[HISS] β-Ga2O3 (space group C2/m), Se on the O site, on the O site with 3 Ga neighbours at a mean 1.91 Å, net spin 0 μB at charge +2 and 1 μB at charge +1 (remark: a lower electronic state was found; one charge is never the lowest (negative U); one vibration describes it poorly; such values missed their lab check): dimensionless Huang–Rhys coupling constant S for the defect relaxing in charge state +2 from its charge +1 geometry = 48, ħω_eff, charge state q = +2, along the +2/+1 configuration coordinate = 56 meV, dimensionless Huang–Rhys coupling constant S for the defect relaxing in charge state +1 from its charge +2 geometry = 70, ħω_eff, charge state q = +1, along the +2/+1 configuration coordinate = 33 meV